formula, functional, remark, result
non-crystalline Ti0.59La0.41O1.795, r2SCAN+rVV10, a learned potential made the glass, mass density ρm 5.022 g/cc; Young's modulus 96.817 GPa; ⟨CN_cation⟩ 6.299; bond length (mean) 2.210 Å; ΔEf -3.563 eV atom⁻¹
non-crystalline Zr0.61Ti0.39O2, r2SCAN+rVV10, a learned potential made the glass, dens. 4.99 g/cc
non-crystalline In0.11Te0.89, r2SCAN+rVV10, a learned potential made the glass, dens. 5.73 g/cc
a-Ti0.39Al0.3W0.25Ta0.06, r2SCAN meta-GGA, a learned potential made the glass, mass density ρm 8.410 g/cc; average coordination number 12.33; bond length (mean) 2.855 Å; ΔEf -0.031 eV atom⁻¹
non-crystalline Si0.2As0.44Se0.36, r2SCAN+rVV10, a learned potential made the glass, dens. 3.90 g/cc
non-crystalline Hf0.82Zr0.1Al0.08O1.96, r2SCAN+rVV10, a learned potential made the glass, mass density ρm 8.727 g/cc; Young's modulus 142.613 GPa; ⟨CN_cation⟩ 6.351; bond length (mean) 2.095 Å; ΔEf -3.677 eV atom⁻¹
non-crystalline Ti0.56Ta0.44O2.22, r2SCAN+rVV10, a learned potential made the glass, mass density ρm 5.901 g/cc; Young's modulus 109.265 GPa; ⟨CN_cation⟩ 5.691; bond length (mean) 1.955 Å; ΔEf -3.160 eV atom⁻¹
non-crystalline Si0.46Te0.31S0.23, r2SCAN+rVV10, a learned potential made the glass, mass density ρm 3.396 g/cc; Young's modulus 28.703 GPa; average coordination number 2.927; bond length (mean) 2.371 Å; ΔEf -0.157 eV atom⁻¹
a-Fe0.84P0.16, r2SCAN meta-GGA, a learned potential made the glass, mass density ρm 7.202 g/cc; average coordination number 12.38; bond length (mean) 2.573 Å; ΔEf -0.070 eV atom⁻¹
non-crystalline Ge0.34Te0.66, r2SCAN+rVV10, a learned potential made the glass, dens. 5.46 g/cc
non-crystalline Zr0.69Si0.25Hf0.06O2, r2SCAN+rVV10, a learned potential made the glass, mass density ρm 5.057 g/cc; Young's modulus 122.597 GPa; ⟨CN_cation⟩ 5.875; bond length (mean) 2.047 Å; ΔEf -3.473 eV atom⁻¹
non-crystalline Hf0.6Al0.4O1.8, r2SCAN+rVV10, a learned potential made the glass, mass density ρm 7.509 g/cc; Young's modulus 156.271 GPa; ⟨CN_cation⟩ 5.776; bond length (mean) 2.015 Å; ΔEf -3.535 eV atom⁻¹